Computed values

1. alpha-AlLiO2 (R-3m): PBE0 theoretical smallest direct gap 9.33 eV, mass density 3.43 g/cm³, decomposition energy (negative if stable) -82 meV per atom [observed: density 3.4 g/cm³ (α, theoretical density)]
2. L12 Pt3Ti: r2SCAN mass density 17.44 g/cm³, decomposition energy (negative if stable) -63 meV per atom, crystal binding energy relative to isolated atoms 6.33 eV/atom, density of states at the Fermi energy 0.25 per eV per atom
3. Cs2MnAlC6N6 (Fm-3m): r2SCAN+rVV10 modulus of rigidity 27 GPa, elastic modulus 72 GPa
4. ScInSe3 (R3m), (01-18) surface: r2SCAN+rVV10 surface energy σ 0.5 J/m²
5. Si7C6 (P222_1): r2SCAN mean atomic volume 11 Å³/atom
6. Al5Pd2Co9Te2 (I4/mmm): r2SCAN mass density 7.83 g/cm³, decomposition energy (negative if stable) 159 meV per atom, crystal binding energy relative to isolated atoms 4.32 eV/atom, density of states at the Fermi energy 0.39 per eV per atom
7. K2NbF7 (P21/c), (001) surface: r2SCAN VBM depth below vacuum 8.1 eV
8. HgZnTe2 (I-42d): HSE06 theoretical band gap E_g 1.0 eV
9. GaAl3Te5 (R32): r2SCAN+rVV10 formation enthalpy -0.5 eV/atom
10. LiAl2VN4 (I-42m): r2SCAN formation enthalpy -1.3 eV/atom
11. Hf7Al15BeAsO40 (P1): r2SCAN0 theoretical band gap E_g 7.2 eV
12. Pt2Ca2O7 (Fd-3m): r2SCAN magnetization M 0.2 μB per atom